First-principles data

We ran r2SCAN+rVV10 on Sr2AcPaAs4 [P2/m] and found that its m*h (15° off [101]) is 0.26 mₑ, its hole eff. mass (b direction) is 0.70 mₑ and its m*h (15° off [10−1]) is 1.0 mₑ.
We ran r2SCAN+rVV10 on CaAu2Br8 [I422] and found that its ab-plane hole mass is 3.1 mₑ and its hole effective mass along [001] is 1.7 mₑ.
When Cs3BaPb2Br9 [P-3m1] is calculated with r2SCAN+rVV10, the ab-plane hole mass is 0.75 mₑ and the hole effective mass along [001] is 0.62 mₑ.
We ran DFT (r2SCAN) on CaBeAsH [R-3m] and found that its ab-plane hole mass is 0.35 mₑ and its hole effective mass along [001] is 0.86 mₑ.
When FeTiSbO6 [P42nm] is calculated with r2SCAN+U, the ab-plane hole mass is 1.6 mₑ and the hole effective mass along [001] is 2.1 mₑ.
We ran r2SCAN+rVV10 on ordered Ba0.5Sr0.5S [P63/mmc] and found that its ab-plane hole mass is 1.4 mₑ and its hole effective mass along [001] is 0.32 mₑ.
When C24H32N2O4 [P-1] is calculated with r2SCAN+rVV10, the m*h (9° off [10−1]) is 1.3 mₑ, the effective mass of holes at 24° to the a-axis is 10 mₑ and the mh* (6° from b*) is 15 mₑ.
When C13H13NOS [Pc] is calculated with r2SCAN+rVV10, the hole effective mass along [001] is 5.0 mₑ and the hole eff. mass (b direction) is 6.4 mₑ.
We ran DFT (r2SCAN) on CaMgSi2O6 [C2/c] and found that its hole effective mass mh* at 16° from [001] is 4.0 mₑ, its m* of holes at 16° from the normal to (100) is 9.6 mₑ and its hole eff. mass (b direction) is 11 mₑ.
When YSiF7 [P21] is calculated with DFT (r2SCAN), the effective mass of holes at 27° to the a-axis is 22 mₑ.
When LaMoO4Br [Pc] is calculated with DFT (r2SCAN), the hole eff. mass (b direction) is 0.60 mₑ and the hole effective mass along [001] is 1.2 mₑ.
We ran DFT (r2SCAN) on HfTiSnO6 [P42nm] and found that its ab-plane hole mass is 1.8 mₑ and its hole effective mass along [001] is 2.1 mₑ.
When GdHoH2I4 [P-6m2] is calculated with r2SCAN+rVV10, the ab-plane hole mass is 1.4 mₑ and the hole effective mass along [001] is 1.0 mₑ.
We ran DFT (r2SCAN) on ordered NaTaSe0.5S1.5 [P3m1] and found that its ab-plane hole mass is 0.79 mₑ and its hole effective mass along [001] is 0.46 mₑ.
We ran r2SCAN+rVV10 on MgAl2Br8 [C2/c] and found that its effective mass of holes at 7° to the a-axis is 3.1 mₑ, its hole eff. mass (b direction) is 7.8 mₑ and its hole effective mass mh* at 7° from the (001) normal is 7.8 mₑ.
When Rb2PbZnCl6 [R-3] is calculated with r2SCAN+rVV10, the ab-plane hole mass is 0.80 mₑ and the hole effective mass along [001] is 0.88 mₑ.